Computed values

| compound | symmetry | method | result |
|---|---|---|---|
| Gd$_{2}$Si$_{2}$O$_{7}$ (gadolinium disilicate) | #92 | r2SCAN meta-GGA | mean Bader charge (Gd) 2.22 e; mean Bader charge (Si) 3.32 e; mean Bader charge (O) -1.58 e |
| ordered Ga$_{0.1875}$Al$_{0.8125}$ | #38 | r2SCAN meta-GGA | mean Bader charge (Ga) -0.77 e; mean Bader charge (Al) 0.18 e |
| Nb$_{5}$Ga$_{4}$ | #193 | r2SCAN meta-GGA | mean Bader charge (Nb) 0.71 e; mean Bader charge (Ga) -0.88 e |
| FeUCl$_{6}$ | #12 | r2SCAN+U+rVV10 | mean Bader charge (Fe) 1.38 e; mean Bader charge (U) 2.41 e; mean Bader charge (Cl) -0.63 e |
| SnAtBr | #62 | r2SCAN+rVV10 | mean Bader charge (Sn) 1.01 e; mean Bader charge (At) -0.39 e; mean Bader charge (Br) -0.62 e |
| Sr$_{2}$PdGa$_{4}$Ge$_{3}$ | #115 | r2SCAN meta-GGA | mean Bader charge (Sr) 1.40 e; mean Bader charge (Pd) -0.89 e; mean Bader charge (Ga) 0.04 e; mean Bader charge (Ge) -0.69 e |
| K$_{2}$PbO$_{3}$ (potassium metaplumbate) | #36 | r2SCAN meta-GGA | mean Bader charge (K) 0.84 e; mean Bader charge (Pb) 1.91 e; mean Bader charge (O) -1.20 e |
| Li$_{4}$Ba$_{3}$Si$_{2}$N$_{6}$ | #12 | r2SCAN meta-GGA | mean Bader charge (Li) 0.87 e; mean Bader charge (Ba) 1.35 e; mean Bader charge (Si) 3.05 e; mean Bader charge (N) -2.27 e |
| Mg$_{4}$SnS$_{6}$ | #9 | r2SCAN meta-GGA | mean Bader charge (Mg) 1.69 e; mean Bader charge (Sn) 1.58 e; mean Bader charge (S) -1.39 e |
| CH$_{2}$ClHgN$_{5}$ | #14 | r2SCAN+rVV10 | mean Bader charge (Hg) 1.04 e; mean Bader charge (C) 1.68 e; mean Bader charge (N) -0.61 e; mean Bader charge (H) 0.49 e; mean Bader charge (Cl) -0.66 e |
| C$_{28}$H$_{24}$N$_{2}$S$_{2}$ | #2 | r2SCAN+rVV10 | mean Bader charge (C) 0.01 e; mean Bader charge (H) 0.06 e; mean Bader charge (N) -0.83 e; mean Bader charge (S) 0.07 e |
| PbSO$_{3}$ (lead sulphite) | #62 | r2SCAN meta-GGA | mean Bader charge (Pb) 1.52 e; mean Bader charge (S) 2.59 e; mean Bader charge (O) -1.37 e |
| CsB$_{3}$H$_{8}$ (cesium octahydridotriborate) | #63 | r2SCAN meta-GGA | mean Bader charge (Cs) 0.89 e; mean Bader charge (B) 1.37 e; mean Bader charge (H) -0.62 e |
| Nb$_{2}$RhPt | #123 | r2SCAN meta-GGA | mean Bader charge (Nb) 1.09 e; mean Bader charge (Rh) -0.81 e; mean Bader charge (Pt) -1.37 e |
| Y$_{2}$Ni$_{3}$Si | #194 | r2SCAN meta-GGA | mean Bader charge (Y) 1.52 e; mean Bader charge (Ni) -0.78 e; mean Bader charge (Si) -0.68 e |
| Ba$_{2}$Ag$_{2}$Se$_{3}$ | #12 | r2SCAN+rVV10 | mean Bader charge (Ag) 0.23 e; mean Bader charge (Ba) 1.41 e; mean Bader charge (Se) -1.10 e |
| Tb$_{2}$Ni$_{5}$C$_{3}$ | #127 | r2SCAN meta-GGA | mean Bader charge (Tb) 1.69 e; mean Bader charge (Ni) -0.10 e; mean Bader charge (C) -0.95 e |
| La$_{6}$Sn$_{2}$AsTe$_{3}$ | #12 | r2SCAN+rVV10 | mean Bader charge (La) 1.56 e; mean Bader charge (Sn) -1.77 e; mean Bader charge (As) -1.77 e; mean Bader charge (Te) -1.34 e |
| InVF$_{6}$ | #148 | r2SCAN+U | mean Bader charge (In) 2.25 e; mean Bader charge (V) 2.16 e; mean Bader charge (F) -0.74 e |
| KCaReH$_{9}$ | #62 | r2SCAN meta-GGA | mean Bader charge (K) 0.81 e; mean Bader charge (Ca) 1.48 e; mean Bader charge (Re) 1.11 e; mean Bader charge (H) -0.38 e |
| CsHg$_{2}$InI$_{4}$ | #1 | r2SCAN+rVV10 | mean Bader charge (Cs) 0.84 e; mean Bader charge (Hg) -0.03 e; mean Bader charge (In) 1.13 e; mean Bader charge (I) -0.47 e |
| RbAuI$_{3}$ | #12 | r2SCAN+rVV10 | mean Bader charge (Rb) 0.85 e; mean Bader charge (Au) 0.06 e; mean Bader charge (I) -0.30 e |
| C$_{22}$H$_{28}$Cd$_{2}$Cl$_{2}$N$_{4}$O$_{6}$ | #2 | r2SCAN+rVV10 | mean Bader charge (N) -1.34 e; mean Bader charge (H) 0.13 e; mean Bader charge (Cd) 1.30 e; mean Bader charge (C) 0.36 e; mean Bader charge (O) -1.24 e; mean Bader charge (Cl) -0.67 e |
| FeCuP$_{6}$ | #12 | r2SCAN meta-GGA | mean Bader charge (Fe) 0.34 e; mean Bader charge (Cu) 0.31 e; mean Bader charge (P) -0.11 e |